1. α-cristobalite SiO2(101) with 4.9 single silanols per nm², C atom (in C6H18N3V; bonded to 3 H and N; one of 6 alike) of the adsorbed product of the step O-H* + V(NMe2)4 → O-V(NMe2)3* + HNMe2, coverage 0.61 per nm²: r2SCAN+rVV10 (remark: the product may have lower forms) C-H bond length (min) 1.09 angstrom, largest bond length d(C–H) 1.10 angstrom, bonded C–N distance 1.45 angstrom, vertical position with respect to the top non-H surface atom prior to adsorption 1.9 angstrom